- orthorhombic Sc<sub>3</sub>GeSe<sub>2</sub> (#71), uniaxial strain ε = -1.5% along [100]: HSE12 DOS within ~0.2 eV of E<sub>F</sub> 0.237 states/eV per atom, strain energy per atom 1.997 meV/atom, applied uniaxial stress (σ > 0 for tension) -2.028 GPa
- tetragonal Ba<sub>2</sub>HfSe<sub>4</sub> (#139): HSE12 computed VBM–CBM gap 1.40 eV